r2SCAN+rVV10 predicts that PuCs<sub>2</sub>Cl<sub>4</sub>F<sub>2</sub> (C2/m, No. 12) has a d<sub>NN</sub>(Pu–F) of 2.09 Å, a d<sub>NN</sub>(Pu–Cl) of 2.63 Å and a d<sub>NN</sub>(Cs–F) of 3.00 Å. r2SCAN predicts that TaZr<sub>2</sub>C<sub>3</sub> (Pnma, No. 62) has a d<sub>NN</sub>(Ta–C) of 2.24 Å and a d<sub>NN</sub>(Zr–C) of 2.30 Å. r2SCAN+rVV10 predicts that Pt<sub>2</sub>SbS<sub>6</sub> (C2/m, No. 12) has a d<sub>NN</sub>(Pt–S) of 2.38 Å and a d<sub>NN</sub>(Sb–S) of 2.62 Å. r2SCAN predicts that Os<sub>4</sub>Ce<sub>3</sub>Ge<sub>13</sub> (P4<sub>2</sub>mc, No. 105) has a d<sub>NN</sub>(Os–Ge) of 2.50 Å, a d<sub>NN</sub>(Ge–Ge) of 2.58 Å and a d<sub>NN</sub>(Ce–Ge) of 3.10 Å. r2SCAN predicts that TlLiNa<sub>2</sub>F<sub>6</sub> (P2<sub>1</sub>/c, No. 14) has a d<sub>NN</sub>(Li–F) of 2.00 Å, a d<sub>NN</sub>(Tl–F) of 2.17 Å and a d<sub>NN</sub>(Na–F) of 2.28 Å. r2SCAN predicts that Ga<sub>8</sub>O<sub>18</sub>B<sub>4</sub> (Cm, No. 8) has a d<sub>NN</sub>(B–O) of 1.35 Å and a d<sub>NN</sub>(Ga–O) of 1.78 Å. r2SCAN+U+rVV10 predicts that MnYCsBr<sub>6</sub> (P312, No. 149) has a d<sub>NN</sub>(Mn–Br) of 2.70 Å, a d<sub>NN</sub>(Y–Br) of 2.79 Å and a d<sub>NN</sub>(Cs–Br) of 3.56 Å. r2SCAN gives CuPt<sub>6</sub>Pd<sub>2</sub> (P-6m2, No. 187) a d<sub>NN</sub>(Pt–Pt) of 2.62 Å, a d<sub>NN</sub>(Pt–Cu) of 2.64 Å and a d<sub>NN</sub>(Pd–Pd) of 2.72 Å. r2SCAN gives K2ThGe2O6 (C2/m) a d<sub>NN</sub>(Ge–O) of 1.76 Å, a d<sub>NN</sub>(Th–O) of 2.30 Å and a d<sub>NN</sub>(K–O) of 2.81 Å. r2SCAN predicts that Ga<sub>2</sub>InPt<sub>8</sub> (C2/m, No. 12) has a d<sub>NN</sub>(Pt–Ga) of 2.53 Å and a d<sub>NN</sub>(Pt–In) of 2.72 Å. r2SCAN predicts that K3Au5Tl (Imma) has a d<sub>NN</sub>(Au–Tl) of 2.75 Å, a d<sub>NN</sub>(Au–Au) of 2.79 Å and a d<sub>NN</sub>(K–Au) of 3.33 Å. r2SCAN predicts that Y3CmS6 (P21/m) has a d<sub>NN</sub>(Y–S) of 2.66 Å and a d<sub>NN</sub>(Cm–S) of 2.86 Å. r2SCAN+rVV10 gives K3Re2NCl10 (I4/mmm) a d<sub>NN</sub>(Re–N) of 1.79 Å, a d<sub>NN</sub>(Re–Cl) of 2.35 Å and a d<sub>NN</sub>(K–Cl) of 3.20 Å. r2SCAN+rVV10 predicts that NbRbI<sub>6</sub> (C2/c, No. 15) has a d<sub>NN</sub>(Nb–I) of 2.76 Å and a d<sub>NN</sub>(Rb–I) of 3.92 Å. r2SCAN predicts that GaAgSc (C2/m, No. 12) has a d<sub>NN</sub>(Ga–Ga) of 2.48 Å, a d<sub>NN</sub>(Ag–Ga) of 2.54 Å and a d<sub>NN</sub>(Sc–Ga) of 3.00 Å. r2SCAN predicts that Be<sub>3</sub>Pt<sub>2</sub>Pd (P-3m1, No. 164) has a d<sub>NN</sub>(Pt–Be) of 2.44 Å and a d<sub>NN</sub>(Pd–Be) of 2.45 Å.